Calculated properties

amorphous Fe66Co23P11; r2SCAN (remark: a learned potential made the glass; some cells are partly ordered); harmonic vibrational heat capacity per unit mass at 100 K 0.243 J g⁻¹ K⁻¹; harmonic vibrational heat capacity per unit mass at 150 K 0.333 J g⁻¹ K⁻¹; harmonic vibrational heat capacity per unit mass at 200 K 0.380 J g⁻¹ K⁻¹; harmonic vibrational heat capacity per unit mass at 250 K 0.406 J g⁻¹ K⁻¹; harmonic vibrational heat capacity per unit mass at 300 K 0.422 J g⁻¹ K⁻¹; harmonic vibrational heat capacity per unit mass at 400 K 0.439 J g⁻¹ K⁻¹
a-Ta₀.₇₁Si₀.₂₄Ga₀.₀₅O₂.₃₃; r2SCAN+rVV10 (remark: a learned potential made the glass); electronic dielectric constant εel 3.58; static dielectric constant ε0 12.8
a-InSnOx (In:Sn = 54:46); r2SCAN (remark: a learned potential made the glass); static dielectric constant ε0 16.424
amorphous Si78Y22 oxide; a learned potential; dens. 2.807 g/cm^3; atomic number density 68.142 atoms/nm³; mean cation coordination number 4.469